| crystal | case | theory | remark | ΔE‡ of the lowest-barrier hop from H on metal to hydroxyl, defect charge -1 [eV] |
|---|---|---|---|---|
| interstitial H in amorphous In-Y oxide (In:Y = 5:1) | mean over sites | HISS | a learned potential made the glass; not checked against measurements; only 4 of 12 sites gave a value; a larger cell would probably lower r2SCAN's barrier at some sites | 1.23 |